compound & symmetry & method & volume [Å³ per atom] \\
\hline
Mg3LaAl8 & P3m1 & MACE-MPA-0 (machine-learned potential) & 19.7 \\